First-principles data

With vdW-DF3-opt2, we obtain for Pd2Si in P-62m an E_form of -0.7 eV atom⁻¹. When it is measured, the formation enthalpy is -240 kJ/mol (298 K). Calculations on PbBi2S4 in Pnma with rev-vdW-DF2 yield a bulk modulus B0 of 52 GPa. When it is measured, the bulk modulus is 43.9 GPa (galenobismutite, single crystal, single-crystal X-ray diffraction). Calculations on CrOCl in Pmmn with PBE0 yield a calculated energy gap of 4.2 eV. In experiments on it, the band gap is 3.2 eV. With vdW-DF2, we obtain for InSb a longitudinal sound velocity of 3.15 km s⁻¹, a S-wave velocity VS of 1.78 km s⁻¹ and a θD of 171 K. When it is measured, the longitudinal speed of sound is 3.66 km/s (298 K), the transverse speed of sound is 1.91 km/s (293 K) and the Debye temperature is 202 K.